Computed values

gas-phase formation of SiCl4 and SiH3Cl from SiHCl3 and SiH2Cl2 via ligand exchange by PBE0-D3(BJ)//ωB97X-D3(BJ) (remark: not checked against measurements) => heat of reaction ΔH at 298 K 7.1 kJ/mol
glassy SiO2 of low density, one H2 molecule, static structure, most stable location in one simulation box, center-to-nearest-atom distance in undisturbed glass: 3.11 Å, shortest contact: H···O 2.77 Å by r²SCAN+rVV10 (remark: the glass is a bond-switching model) => total Bader charge of the molecule 0.01 e, molecular bond length 0.746 angstrom, Δr_max of the host atoms 0.02 angstrom, strain energy of the glass network 0.00 eV
low-density a-InGaZnO4 model with ρ = 5.24 g·cm⁻³, H atom (neighbours Ga at 1.62 Å (which has 3 O), Zn at 1.77 Å (4 O); nearest O at 2.50 and 2.60 Å) at interstitial H (charge -1; as H on metal; nearest metals Ga at 1.6 Å, Zn at 1.8 Å, Ga at 3.0 Å, Zn at 3.2 Å and Ga at 3.3 Å) by LAK on r²SCAN geometries (remark: such values missed their lab check, which had only other elements; a learned potential made the glass; usually not the lowest form at this charge) => ²H NMR quadrupolar coupling parameter C_Q 0.071 MHz, asymmetry ηQ of the quadrupole coupling tensor 0.39
TiN in No. 225, F bound to the N vacancy, F coordinated by 6 Ti and 12 N, vacancy formation energy included, F referenced to F2 gas and removed N to elemental N by r²SCAN (remark: not checked against measurements) => solution energy E_sol excluding zero-point energy -0.29 eV, solution energy E_sol including zero-point energy -0.28 eV
the reaction CH3CHO* → CH3CO* + H* on W(110) by RPBE//rev-vdW-DF2 => barrier height from the adsorbed reactant to the transition state 0.25 eV, apparent activation energy relative to the gas-phase reactant -0.98 eV
bare Mo(110), full inhibitor layer of (dimethylamino)dimethyl(octyl)silane (bound by SiMe2(nOct)(NMe2) → SiC12H28N* + ½ H2), 1.54 nm² cell, 2.6 molecules per nm² by r²SCAN+rVV10 => mean C-Mo bond length to the surface 2.40 angstrom, mean Si-Mo bond length to the surface 3.15 angstrom, mean N-Mo bond length to the surface 2.42 angstrom, mean Bader charge summed over the atoms of a molecule's largest adsorbed fragment -0.71 e, change in the cell's dipole moment from the uninhibited surface (positive if its positive end points outward) 1.86 e Å
amorphous HfO2 with 6.7 OH per nm², reaction O-H* + MoO2Br2 → O-MoO2Br* + HBr, 1.19 nm² cell by HSE06-D3(BJ)//r²SCAN+rVV10 (remark: not checked against measurements; one patch of a glass that a learned potential made) => reaction energy with the products still adsorbed, referenced to the separated reactants -1.58 eV, reaction energy to the fully separated products, referenced to the separated reactants -1.27 eV, desorption energy of the gaseous by-product 0.32 eV
Ti(N(CH3)2)3Cp adsorbed on Al-terminated Al3Ti(110) by r²SCAN+rVV10//rev-vdW-DF2 (remark: the same calculation in rev-vdW-DF2 missed its lab check) => ΔEf (reference: Ti(N(CH3)2)3Cp gas) -1.19 eV, formation energy referenced to solid Ti and gas-phase CH4, NH3 and H2 9.47 eV
Si(111), with one H on each top Si atom, ordered monolayer of the alkene C10H20 (Si-H* + R-CH=CH2 → Si-CH2CH2R*, R = octyl) by optB88-vdW on rev-vdW-DF2 geometries (remark: this kind of calculation missed its lab check) => grafting density σ with minimum energy per molecule (σ = 3.13, 3.91 or 5.21) 3.91 molecules/nm²
amorphous 4:2:3 indium-gallium-zinc oxide, O atom (bonded to 1 In and 2 Ga at 1.80 to 2.17 Å), melt-quench model no. 2, without defects by r²SCAN (remark: such values missed their lab check; a learned potential made the glass) => electric quadrupole coupling constant C_Q of the O-17 nucleus 5.01 MHz, asymmetry ηQ of the quadrupole coupling tensor 0.45
Sr-site-substituted SrTiO3 in the perovskite structure (3 Ba per 4 f.u.), lowest arrangement found, (001) film at -2% biaxial strain, space group P4mm, pseudocubic axes a ≤ b by GGA-PBEsol (remark: not checked against measurements; for one orientation of the dopants) => a-axis length 3.886 angstrom, b-axis lattice constant 3.886 angstrom, lattice constant c 4.082 angstrom, V/f.u. 61.66 Å3, average cation–anion–cation bond angle between linked octahedra 173.3 °
hydroxylated α-Al2O3(0001), with 15.3 bridging OH per nm², surface O atom (bonded to H and Al, and to B of the adsorbate; donating 2 H bonds to O; 0.5 Å above the adsorbate-free surface's top heavy atom) beside intact adsorbed BCl3, coverage 0.73 per nm² by HSE06 ΔSCF on r²SCAN+rVV10 geometries (remark: its lab check passed, but had no case like this; a bond of the surface opens) => O 1s core-level binding energy (CLBE, from the surface's pre-adsorption vacuum level, aligned to one measured peak) 536.93 eV, O 1s chemical shift referenced to the substrate's own O 1s line 2.78 eV
aqueous V-O scission with F⁻ as the etching species (VO(OH)2-OVO(OH)2 cluster for V2O5), 3 extra explicit H2O, [etchant] = 1 M, incoming ligand coordinates to the metal first by ωB97M-V/SMD//B3LYP-D4 (remark: this method missed its lab check; includes the metal's uptake of water; the metal may hold too few waters; forms with a further bridge, which can be much lower, were left out) => ΔG(separated reactants → reactant complex) at 25 °C 10.5 kJ/mol, ΔG at 25 °C from the separated reactants to the first transition state (V–F bond formation with hydrogen transfer) 30.4 kJ/mol, relative free energy ΔG of IM1 at 25 °C (bond still intact, new ligand other than water at the metal centre, separated reactants taken as zero) -8.2 kJ/mol, second-intermediate free energy referenced to the free reactants (bond not yet broken, entering group other than water bonded to the metal, 25 °C) 3.8 kJ/mol, Gibbs free energy of TS3 (V-O bond cleavage) relative to the separated reactants at 25 °C 25.0 kJ/mol, Gibbs free energy of the product complex relative to the separated reactants at 25 °C 12.6 kJ/mol
bare NiSi(010), in the setting Pnma, whose b is the shortest axis, surface Si atom (bonded to 4 Ni and Si, and to Cl of the adsorbate; level with the adsorbate-free surface's top heavy atom) beside intact adsorbed WOCl4, coverage 0.89 per nm² by r²SCAN ΔSCF on r²SCAN+rVV10 geometries (remark: its lab check passed, but had no case like this; the thin slab distorts; the surface is metastable, as it has a lower form; at best metastable, as a reacted form is lower) => Si 2p3/2 core-level binding energy relative to EF (calibrated against one experimental peak) 99.86 eV, Si 2p3/2 chemical shift referenced to the substrate's own Si 2p3/2 line 0.29 eV, initial-state term of ΔEB(Si 2p3/2) relative to the substrate line 0.22 eV, Si 2p3/2 final-state shift vs. the substrate line 0.07 eV
bond scission of adsorbed CH2C(C)OH that gives CHC(C)OH* and H* on copper (111) by r²SCAN+rVV10//rev-vdW-DF2 (remark: the same calculation in rev-vdW-DF2 missed its lab check) => barrier height from the adsorbed reactant to the transition state 1.20 eV
dissociative electron attachment to gas-phase Si(CF3)4 producing Si(CF3)3⁻ and CF3 by r²SCAN-D4//ωB97X-D3(BJ) (remark: not checked against measurements) => thermochemical threshold Eth(0 K) -0.12 eV
aqueous conversion of [Ni(C4H4O4)(H2O)5] (octahedral, triplet, ligand bound by 1 carboxyl O) to [Ni(C4H4O4)(H2O)4] (octahedral, triplet, ligand bound by 2 carboxyl O), balanced by liquid water; ligand, in any protonation state: succinate by PBE0-D3(BJ)/SMD//B3LYP-D4 with no outer waters (remark: not checked against measurements) => change in standard Gibbs free energy at 25 °C 10.9 kJ/mol
3C-SiC (F-43m) with Te on 0.926% of the Si sites (4.5×10²⁰ cm⁻³), periodic array of neutral dopants, at the undoped r2SCAN lattice, no spin-orbit coupling by r²SCAN (remark: not checked against measurements) => number of free electrons per dopant atom 2
freestanding (110)-oriented tetragonal ZrO2 (P42/nmc) thin film with a thickness of 6 cation layers, both surfaces with 2 × (2 F in place of one O) per 26 Å² cell each, indexed to a 3.6 Å × 3.6 Å × 5.2 Å cell by PBEsol on r²SCAN+rVV10 geometries (remark: not checked against measurements; it may have no barrier to the lower form; only metastable) => surface energy (mean of both faces, relative to the crystal and free HF and H2O at 0 K) -1.23 J/m^2, energy with respect to the bulk monoclinic (P21/c) phase and isolated HF and H2O molecules at 0 K -260.6 meV per cation, E_sub per substitution of 2 F for one O on the pristine slab, using HF and producing H2O (negative when energetically favoured) -2.524 eV, size of the vacuum-level shift from one face to the other 0.11 eV
gas-phase formation of MoClF5 and AlCl2F from MoF6 and AlCl3 via ligand exchange by PW6B95-D3(BJ)//ωB97X-D3(BJ) (remark: not checked against measurements) => heat of reaction ΔH at 298 K 0.0 kJ/mol
GeSi3 in P-4m2, Mg on Ge's site, an ordered alloy by DD-RSH-CAM (remark: a charge may not be stable; this method missed its lab check) => lowest stable charge state -2 e
S substituting for Ru at the coincidence interface of RuAl(110) with N-terminated TiN(111), one solute atom per 1.64 nm², matched at 13:21 surface cells, rotated by 11.3°, TiN strained by 1.7% and -1.2% by RPBE (remark: the same calculation in r2SCAN missed its lab check; an idealized interface, with no sites tried inside the TiN) => Δ(2γ_int) per solute atom in the Rice-Wang model, solute on the RuAl fracture surface (negative = embrittling) -1.25 eV
two H trapped at one O vacancy in amorphous In–Ga–Zn–O with an In:Ga:Zn cation ratio of 2:3:1, average over sites by HISS (remark: a learned potential made the glass; not checked against measurements) => Ec − ε(2+/0) -0.11 eV, E_CBM − ε(+2/0), with any energy-lowering hop made in each charge state -0.10 eV
the reaction CH2CH* → C2H2* + H* on Si-terminated PtSi(011) (axes b < a < c) by harmonic transition-state theory on optB88-vdW//rev-vdW-DF2 (remark: the same calculation in rev-vdW-DF2 missed its lab check on barriers) => log10 of the forward rate coefficient in s⁻¹ at 200 °C -3.3, log10 of the forward rate coefficient in s⁻¹ at 300 °C -0.7, log10 of the forward rate coefficient in s⁻¹ at 400 °C 1.2, base-10 logarithm of the per-site reverse rate constant in s⁻¹ at 300 °C and unit coverages -0.5
β-Ga2O3, Hf_Ga center, defect density 1e20 cm⁻³, oct. Ga site, defect charge +1, no ph-e scattering, b < c < a setting by r²SCAN + T-matrix and Boltzmann transport (remark: this method missed its lab check on dopants that give free carriers; the defect's scattering is probably a little low) => κph (∥ a, 300 K) 11.4 W/(m·K), phonon thermal conductivity in the b direction at room temperature 18.3 W/(m·K), κ_lat normal to the ab plane at room temperature 14.4 W/(m·K)
SiH3N(CH3)2 adsorbed on Si-terminated tetragonal MoSi2(112) precovered with 12.1 O per nm², 1.24 nm² cell by RPBE//rev-vdW-DF2 (remark: the same calculation in rev-vdW-DF2 missed its lab check on clean surfaces; the surface itself rearranges; the layer has a lower arrangement that the search missed; may include a further rebuilding of the surface) => adsorption energy (negative values indicate binding) -0.18 eV, E_ads − E_ads(clean surface), positive if weaker 0.05 eV
CH3F adsorbed on the clean Si-Co-Si-terminated CoSi2(111) surface, molecular adsorption, coverage 0.91 nm⁻² by rev-vdW-DF2 (remark: not checked against measurements) => E_ads (negative for stable adsorption) -0.18 eV
normal O site near the interface of an amorphous Al2O3 film on amorphous InGaZn4O7, 1.3 Å into the amorphous Al2O3 from interface 2, total charge +1, reaction: O-H → H on another O, sought towards the channel's middle by r²SCAN (remark: one path at one site in one model; the reactants have a lower arrangement; the products have a lower arrangement; only H's modes are counted; not checked against measurements) => zero-point vibrational energy (ZPVE) correction to the forward barrier height, with H -0.145 eV, zero-point energy of the transition state minus that of the reactant state, with deuterium -0.103 eV, zero-point contribution to the barrier of the back reaction with hydrogen -0.140 eV, zero-point correction to the reverse barrier with deuterium -0.099 eV, zero-point energy correction to the reaction energy, with hydrogen -0.005 eV, ZPE correction to the reaction energy (D) -0.004 eV
(0001) face of wurtzite-structure ZnO after hydroxylation, carrying 5.6 OH bridges per nm², In atom (in C2H6In; bonded to 2 C, and to 2 O of the surface) of the adsorbed product of the step O-H* + InMe3 → O-InMe2* + CH4, adsorbate coverage of 0.92 per nm² by r²SCAN on r²SCAN+rVV10 geometries (remark: the slab has an unscreened polarization field; the product may have lower forms) => ground-state Bader charge of In 1.44 e, net Bader charge of the core-ionized indium atom, core-hole charge included 1.83 e, gain in QTAIM electron population of the adsorbate due to the core hole (exaggerates the charge transfer) 0.25
H⁻ + GeH(CO)⁺ ion-pair channel of gas-phase GeH2(CO) under electron impact by r²SCAN-D4//ωB97X-D3(BJ) (remark: not checked against measurements) => thermochemical threshold Eth(0 K) 10.07 eV
free pair of neutral helium and selenium atoms, lowest-energy electronic solution found, classical scattering integral over the repulsive part of the pair potential, Se impact on He at rest, energy as E_lab by scalar-relativistic r²SCAN (remark: not checked against measurements) => Sn(E = 2073 eV) 260 eV Å², Sn(E = 6219 eV) 386 eV Å², Sn(E = 20730 eV) 481 eV Å², Sn(E = 62190 eV) 521 eV Å²
Cp adsorbed on Ru(0001) by rev-vdW-DF2 => q_Bader(ads) -0.32 e, work function change upon adsorption at one adsorbate per 1.02 nm² -0.83 eV, largest harmonic frequency of the adsorbed species 3100 cm^-1